First-principles data

[HSE06 on r2SCAN geometries] MgO (Fm-3m), recoiling O atom, bonded to 6 Mg, 184-atom cell at 0 K, kicked along [-0.38 0.53 1], 33° from pointing at a bonded neighbour, on a line that passes 1.1 Å from the Mg atom 1.8 Å ahead, one trajectory after a recoil of 35.7 eV (remark: not checked against measurements): trajectory maximum of E_pot − E_pot(perfect crystal) = 26.84 eV
[r2SCAN+rVV10] amorphous MoO3 with 4.1 OH per nm² (a model of molybdenum's native oxide), reaction [C2H3O2]* + Ru(tmm)(CO)3 → [C2H3O2]Ru(tmm)(CO)2* + CO (Ru(tmm)(CO)3 = tricarbonyl(trimethylenemethane)ruthenium) at a full inhibitor layer of acetic acid (bound by AcOH + OH* → C2H3O2* + H2O; 4.1 per nm²), 1.46 nm² cell (remark: not checked against measurements; a structure isn't fully relaxed; from a constrained structure, not a true saddle; one patch of a glass that a learned potential made; the reference layer relaxed to a lower form): apparent barrier (transition state vs. separated reactants) = 1.22 eV, surface reaction barrier starting from the adsorbed state = 1.83 eV